Sr2MgBN3 (#123) / PBEsol / calculated smallest direct gap 0.895 eV